First-principles data

Within HSE06, triclinic HgCu2SiS2Se2 (P1) is found to have a lattice constant a of 5.605 angstrom, a cell parameter along the b axis of 5.615 angstrom, a unit-cell parameter c of 6.631 angstrom, a density of 5.695 g/cm³, an avg. NN distance r_NN of 2.280 angstrom and an avg. distance from Se to its 4 NNs of 2.466 angstrom.
Within r2SCAN, Sr2PdGe2 (C2/m) is found to have a lattice constant a of 11.51 angstrom, a cell parameter along the b axis of 4.461 angstrom, a unit-cell parameter c of 11.25 angstrom, a density of 5.474 g/cm³, an avg. NN distance r_NN of 2.803 angstrom and a lattice angle β of the conventional cell of 116.2 degrees.
Within r2SCAN, tetragonal SrB2C2 (P4/mbm) is found to have a lattice constant a of 5.391 angstrom, a unit-cell parameter c of 4.097 angstrom, a density of 3.717 g/cm³, an avg. NN distance r_NN of 1.809 angstrom and a minimum nearest-neighbour distance of 1.540 angstrom.
Nb substituting for Ti (next to 3 C and 3 N) in Ti2Mo2CN3 (P3m1) (1 in 8) was studied in r2SCAN, where its lattice constant a equals 2.896 angstrom, its unit-cell parameter c equals 11.10 angstrom, its average distance from the impurity site to the 6 nearest atoms equals 2.203 angstrom and its volume change per atom equals 0.906 %.
An Ag dopant on a Zn site (AgZn) (site 1 of 4) in monoclinic Zn4Hg3Te7 (Cm) (site fraction 1/12) was studied in r2SCAN, where its lattice constant a equals 7.713 angstrom, its cell parameter along the b axis equals 4.455 angstrom, its unit-cell parameter c equals 25.77 angstrom, its average distance from the impurity site to the 4 nearest atoms equals 2.768 angstrom and its volume change per atom equals 0.221 %.
Within r2SCAN, Ti4Ru (P-1) is found to have a lattice constant a of 3.087 angstrom, a cell parameter along the b axis of 5.326 angstrom, a unit-cell parameter c of 5.327 angstrom, a density of 6.053 g/cm³, an avg. NN distance r_NN of 2.630 angstrom and an avg. distance from Ti to its 14 NNs of 2.950 angstrom.
Ag5In4 (P-1) was studied in r2SCAN, where its lattice constant a equals 4.319 angstrom, its cell parameter along the b axis equals 5.034 angstrom and its unit-cell parameter c equals 9.302 angstrom.
orthorhombic AlAuCaSr (Amm2) was studied in r2SCAN, where its lattice constant a equals 4.537 angstrom, its cell parameter along the b axis equals 4.445 angstrom, its unit-cell parameter c equals 11.62 angstrom, its density equals 4.985 g/cm³, its avg. NN distance r_NN equals 2.903 angstrom and its minimum nearest-neighbour distance equals 2.598 angstrom.
Within r2SCAN, hexagonal Rh6BaGe4 (P-6m2) is found to have a lattice constant a of 7.247 angstrom and a unit-cell parameter c of 3.896 angstrom.
A Pd dopant on a Pt site (PdPt) (site 2 of 2) in triclinic PtSi3As2 (P1) (site fraction 1/6) was studied in r2SCAN, where its lattice constant a equals 4.980 angstrom, its cell parameter along the b axis equals 5.683 angstrom, its unit-cell parameter c equals 8.329 angstrom, its average distance from the impurity site to the 6 nearest atoms equals 2.476 angstrom and its volume change per atom equals 0.104 %.
orthorhombic Sn3CoMn2 (Cmmm) was studied in PBEsol, where its lattice constant a equals 5.285 angstrom, its cell parameter along the b axis equals 9.043 angstrom and its unit-cell parameter c equals 4.387 angstrom.
tetragonal Th2NSbO (I-4m2) was studied in PBEsol, where its lattice constant a equals 4.014 angstrom, its unit-cell parameter c equals 12.72 angstrom, its density equals 9.982 g/cm³, its avg. NN distance r_NN equals 2.568 angstrom and its minimum nearest-neighbour distance equals 2.348 angstrom. When Th2NSbO ((Na0.25Bi0.75)2O2Cl type, I4/mmm) is measured, the density is 9.76 g/cm³ (oxygen saturated, X-ray density).
A Sb dopant on a N site (SbN) (site 2 of 4) in monoclinic AlGa5N4As2 (Cm) (site fraction 1/12) was studied in r2SCAN, where its lattice constant a equals 13.08 angstrom, its cell parameter along the b axis equals 3.513 angstrom, its unit-cell parameter c equals 8.251 angstrom, its average distance from the impurity site to the 4 nearest atoms equals 2.529 angstrom and its volume change per atom equals 5.309 %.
Within r2SCAN, Na substituting for Zr (site 1 of 2) in Hf3Zr4TaN8 (R-3m) (1 in 8) is found to have a lattice constant a of 6.413 angstrom, a unit-cell parameter c of 15.74 angstrom, an average distance from the impurity site to the 6 nearest atoms of 2.376 angstrom and a volume change per atom of -0.054 %.
An As dopant on a Se site (AsSe) (next to 3 Pt) in trigonal PtSn3S6Se2 (P3m1) (site fraction 1/6) was studied in r²SCAN+D3(BJ), where its lattice constant a equals 3.686 angstrom, its unit-cell parameter c equals 23.07 angstrom, its average distance from the impurity site to the 3 nearest atoms equals 2.438 angstrom and its volume change per atom equals -0.930 %.
Within PBEsol, a Ca dopant on a K site (CaK) in triclinic CdAuKSe2 (P-1) (site fraction 1/6) is found to have a lattice constant a of 5.230 angstrom, a cell parameter along the b axis of 7.131 angstrom, a unit-cell parameter c of 7.520 angstrom, an average distance from the impurity site to the 6 nearest atoms of 3.083 angstrom and a volume change per atom of -3.494 %.
A Co dopant on a vanadium site (Co_{V}) in hexagonal VB2 (25% Co-doped) was studied in r2SCAN, where its lattice constant a equals 2.984 angstrom, its unit-cell parameter c equals 3.019 angstrom, its average distance from the impurity site to the 12 nearest atoms equals 2.312 angstrom and its volume change per atom equals 0.036 %.
Within r2SCAN, Ti4Ir3 (R-3) is found to have a lattice constant a of 11.60 angstrom, a unit-cell parameter c of 5.365 angstrom, a density of 12.24 g/cm³, an avg. NN distance r_NN of 2.673 angstrom and an avg. distance from Ir to its 8 NNs of 2.686 angstrom.
Within r2SCAN, trigonal In2Ti4CO (P-3m1) is found to have a lattice constant a of 3.104 angstrom and a unit-cell parameter c of 14.09 angstrom.
La substituting for Ba in BaIrF6 (R-3m) (1 in 8) was studied in r2SCAN, where its lattice constant a equals 7.428 angstrom, its unit-cell parameter c equals 7.245 angstrom, its average distance from the impurity site to the 12 nearest atoms equals 2.634 angstrom and its volume change per atom equals -1.850 %.
Within PBEsol, wolframite-type TaScO4 is found to have a lattice constant a of 4.797 angstrom, a cell parameter along the b axis of 5.670 angstrom and a unit-cell parameter c of 5.093 angstrom.
Within PBEsol, a Li dopant on a Ge site (LiGe) in orthorhombic GeCu2O4 (Fddd) (site fraction 1/4) (remark: not the ground state) is found to have a lattice constant a of 7.829 angstrom, a cell parameter along the b axis of 7.750 angstrom, a unit-cell parameter c of 10.06 angstrom, an average distance from the impurity site to the 4 nearest atoms of 2.010 angstrom and a volume change per atom of -0.564 %.
Ra substituting for Cs in CsNO2 (P3121) (1 in 9) was studied in r2SCAN, where its lattice constant a equals 5.857 angstrom, its unit-cell parameter c equals 7.883 angstrom, its average distance from the impurity site to the 10 nearest atoms equals 3.034 angstrom and its volume change per atom equals -3.346 %.
cubic MnUBa2O6 (Fm-3m) was studied in PBEsol, where its lattice constant a equals 8.359 angstrom. Experimentally, it has a = 8.52 Å ((NH4)3FeF6 type).